DFT results

Sb adsorbed on free-standing monolayer 1T-SnSe₂ by HSE06 (remark: the defect holds the carrier little better than the perfect sheet does; a charge is only barely stable; such values missed their lab check) → charge-state transition level (2+/1+) referenced to the VBM 0.10 eV, charge-state transition level (2+/1+) under the CBM 1.42 eV, ε(+2/+1) vs. vacuum -6.48 eV
an isolated pair of neutral He and Bi atoms, lowest electronic state found, relative to the separate atoms by scalar-relativistic MP2 (remark: not checked against measurements) → V(r = 0.35 Å) 779.4 eV, V(r = 0.4 Å) 554.0 eV, V(r = 0.45 Å) 403.1 eV, V(r = 0.5 Å) 300.0 eV
hydroxylated monoclinic ZrO₂(1̄11) with 4.5 bridging OH nm⁻², reaction C4H10O3P* + H2 → BuPO3H2 + H* at a full inhibitor layer of butylphosphonic acid (bound by BuPO3H2 + OH* → PC4H10O3* + H2O; 4.5 per nm²), simulation cell cross-section 1.33 nm² by HSE06-D3(BJ)//r2SCAN+rVV10 (remark: r2SCAN+rVV10 missed its lab check on layers' densities and losses; other bonds change too; the reference surface relaxed to a lower form) → energy of the adsorbed products relative to the separated reactants 2.63 eV, ΔE_rxn (separated reactants → separated products) 3.45 eV, energy cost of desorbing the volatile by-product 0.82 eV
a-SiO₂ (4.1 OH/nm²), etch step (*O)SiF3 + FNO(g) → *ONO + SiF4(g) (FNO breaking the last Si-O back bond; once the site has reacted with 2 HF), reacting Si initially has nearest neighbors F at 1.56, 1.57 and 1.57 Å and O at 1.60 Å and loses its bond to the one at 1.60 Å, 1.45 nm² cell by RPBE//r2SCAN+rVV10 (remark: r2SCAN+rVV10 missed its lab check on barriers; a lower path may exist; one patch of a glass that a learned potential made; one site of one small amorphous model; the surface is metastable, as it has a lower form) → E_act (adsorbed reactants → TS) 0.43 eV, ETS (relative to separated reactants) 0.43 eV, reverse barrier from an intermediate -0.10 eV, overall energy barrier (largest increase from any state to a subsequent one, including desorption) 0.53 eV
V_O near the interface of HfO₂/SiO₂ on Si₀.₅Ge₀.₅(001) pseudomorphically strained to Si, 0.1 Å into the amorphous SiO2 from interface 1, the upper (001) face of Si0.5Ge0.5 against SiO2, at a site bonded to 2 Si by HSE06 (remark: one site in one model; one charge is only metastable; not converged with the cell's size; this method missed its lab check) → vertical CTL from q = -2 to q = -1 with respect to the Si₀.₅Ge₀.₅ VBM 0.47 eV, relaxation energy after the vertical transition from charge -2 to -1 0.47 eV, total mass-weighted displacement, -1/-2 5.4 amu^½ Å
5-atom Mo cluster on TiN(111), with a full layer of O in the places of the next N, and H on one O in three, most stable configuration found, no reaction with the surface by RPBE (remark: the same calculation in r2SCAN+rVV10 missed its lab check; rests on an intact structure that is metastable against reacting with the surface; an idealized termination) → cluster binding energy per atom vs. separated adatoms on the surface (positive = bound) 1.89 eV, E_(N−1) + E1 − EN (adsorbed clusters and isolated adatom) 3.05 eV, E/atom above the bulk metal 2.60 eV, energy released per atom on forming the adsorbed cluster from free gas-phase atoms (positive if exothermic) 3.05 eV, ΔE of fission into supported clusters of size 3 and 2 3.32 eV
monoclinic hafnium oxide, nickel substitutional on hafnium, charge -1, spin 1/2, about C1 symmetry, nucleus: O with 1 Ni at 1.86 Å and 2 Hf at 2.06 to 2.11 Å, 1.86 Å from the atom with the most spin by HSE06 (remark: the ground state is unsure) → isotropic hyperfine interaction with the oxygen-17 nucleus -2.26 MHz, A_dip(¹⁷O) (A∥ = A_iso + 2A_dip) 7.12 MHz, ¹⁷O quadrupolar coupling constant CQ -6.27 MHz, η 0.22, N↑ − N↓ in the atom's Voronoi cell -0.051 electrons, atomic p spin population ρp (PAW sphere) -0.046 electrons
amorphous InGaZnO₄ with a low mass density of 4.75 g cm⁻³, O atom (bonded to 3 In and 1 Zn; 2.44 Å from the defect) at an O vacancy (charge 0; the missing O was bonded to 3 In and 1 Ga; nearest metals In at 1.6 Å, In at 2.2 Å, In at 2.5 Å, Ga at 2.6 Å and Zn at 3.4 Å) by HSE06 on r2SCAN geometries (remark: such values missed their lab check; a learned potential made the glass; the sign means little, as η is near 1) → ¹⁷O C_Q 1.60 MHz
gaseous NiF(OH)⁺, quartet, cation of: fluoro(hydroxo)nickel by ωB97X-D3(BJ) → E_ZPE 0.353 eV
subsurface B interstitial in CoSi(100) (Co/Si termination), 1.3 B/nm², most stable site at a depth of 2.15–4.3 Å by BEEF-vdW on rescaled rev-vdW-DF2 geometries (remark: the same calculation in rev-vdW-DF2 missed its lab check on pure metals; the clean slab may be magnetic; metastable, as a structure with a displaced host atom lies lower) → B absorption energy E_abs referenced to gas-phase BH₃ − 3/2 H₂ (negative values are exothermic) 1.28 eV
tantalum in Im3̄m, suspended (110)-oriented film, 0.7 nm in thickness,, 3-atomic-layer slab, ordered N adsorption on the top side at a coverage of 6.5 × 10¹⁴ atoms/cm², conduction along [001] at 300 K by r2SCAN (remark: not checked against measurements) → G_ball/W 9.97 G₀/nm, ballistic conductance per unit cross-sectional area 1.10 ×10¹⁵ S/m², ballistic conductance per area normalized to the bulk value 0.625, fraction of bulk conductivity at the same constant scattering time 0.466, ballistic conductance normalised by that of the bare film for the same transport direction 0.602
the reactant complex of the gas-phase reaction Al(CH3CH(CH3)O)(CH3)2 + Si(NH2)4 → Al(CH3)2(NH2) + Si(NH2)3(OCH(CH3)2), singlet; second reactant: a molecular model of an amino group; surface modeled: silicon nitride by r2SCAN-D4//ωB97X-D3(BJ) (remark: not checked against measurements) → enthalpy relative to the separated reactants at 298 K -119.7 kJ/mol
otherwise H-terminated 4H-SiC(0001), reaction CH3* → CH2* + H* (decomposition of an adsorbed fragment; the group's H moves to a surface Si atom that is two bonds from its site) at two neighbouring top atoms (Si-CH3 and bare Si), periodic surface cell, 0.98 nm² by r2SCAN+rVV10 (remark: not checked against measurements) → E_rxn 0.54 eV
Al₂Ti in Cmmm, 0.2 at.% Ti excess, a < b by RPBE + dilute-defect thermodynamics (remark: the same calculation in r2SCAN missed its lab check on diffusion in compounds) → apparent activation energy for diffusion parallel to c by the Al vacancy mechanism at 300 °C, formation and migration energies combined 2.21 eV, Ea = E_f + Em for diffusion along [001] mediated by Al antisite-vacancy pairs at 300 °C, effective value 6.69 eV, Ea = E_f + Em for diffusion along [001] mediated by Ti antisite-vacancy pairs at 300 °C, effective value 2.36 eV, effective activation energy of Al interstitial diffusion along the c axis at 300 °C (formation + migration) 4.01 eV
acid dissociation C₁₀H₁₅N₂O₈⁻ ⇌ C₁₀H₁₄N₂O₈²⁻ + H⁺ in aqueous solution, ligand, in any protonation state: ethylenediaminetetraacetate by PBE0-D3(BJ)/SMD//B3LYP-D4 with 12 explicit outer waters (remark: the method's mean absolute error on like measurements is 1.6 log units) → acid dissociation constant (pKa) at 25 °C 3.2
β-Si₃N₄(0001) covered with Cl (6.0 nm⁻²) and NH (6.0 nm⁻²), reaction Mo(CO)6 → Mo(CO)5* + CO, simulation cell cross-section 1.50 nm² by r2SCAN+rVV10 → Mo–Cl separation at the saddle point for the bond that forms 3.29 Å, dTS(Mo–C) of the bond cleaved in the reaction 3.13 Å, TS imaginary frequency (lower bound) 86 cm^-1, ΔE_ZPE of the transition state with respect to the isolated reactants -0.03 eV